Computed values

With r²SCAN, we obtain for HfTa₈Nb₂ [#12] a width of hyperbolic range of 0.00 eV and a mean interband ε2 from 800 to 2500 nm of 28.

With r²SCAN+rVV10, we obtain for Rb4TlBr5 [I4/m] an electron mass (along c) of 0.21 m_e.

Calculations on PtZnAl₂ [#63] with r²SCAN yield a colour CIELAB (L*) of 78, a colour CIELAB (a*) of 5, a colour CIELAB (b*) of -1 and a colour CIELAB (C*) of 5.

With r²SCAN, we obtain for Ca₄Pd₅P₅ [#63] a states at the Fermi level of 0.34 per eV per atom.